DFT results

Sc-doped wurtzite Zn0.67Mg0.33O with Sc on 4.17% of cation sites and charge-compensating vacancies on 2.08% of cation sites (fully relaxed, one Zn29Mg16Sc2O48 SQS, uniform switching through the layered hexagonal (P6_3/mmc) structure) was studied in r2SCAN+rVV10, where its spontaneous polarization P_s (half the switched charge along c) equals 74.5 μC/cm², its mean anion shift relative to the cation sublattice equals 1.082 angstrom and its path-averaged effective charge of an anion equals -2.02 e.
Within DFT (r2SCAN), polar orthorhombic (Pca21) Hf0.5Zr0.5O2 ((101) film at +3% biaxial strain, one quasi-random Hf16Zr16O64 cell, uniform polarization reversal with the polar and spacer layers swapping roles) (remark: not checked against measurements) is found to have a spontaneous polarization P_s (half the switched charge along c) of 38.6 μC/cm².
Al-doped wurtzite ZnO with Al on 12.5% of cation sites and charge-compensating vacancies on 6.25% of cation sites (fully relaxed, one Zn39Al6O48 SQS, uniform switching through the layered hexagonal (P6_3/mmc) structure) was studied in DFT (LDA), where its spontaneous polarization P_s (half the switched charge along c) equals 85.8 μC/cm².
Within DFT (LDA), wurtzite AlN with 16.7% Ga and 16.7% Y on the cation sublattice (fully relaxed, one Al32Ga8Y8N48 SQS, uniform switching through the layered hexagonal (P6_3/mmc) structure) is found to have a spontaneous polarization P_s (half the switched charge along c) of 121.6 μC/cm².
Within DFT (LDA), yttrium-doped wurtzite Al0.67Sc0.33N (16.7% of cation sites) ((0001) film, -1% biaxial strain, Al24Sc16Y8N48 SQS cell, homogeneous polarization switching via the h-BN-like structure) is found to have a spontaneous polarization P_s (half the switched charge along c) of 92.9 μC/cm².
gadolinium-doped wurtzite GaN (33.3% of cation sites) ((0001) film, -1% biaxial strain, Ga32Gd16N48 SQS cell, homogeneous polarization switching via the h-BN-like structure) was studied in DFT (LDA), where its spontaneous polarization P_s (half the switched charge along c) equals 114.7 μC/cm².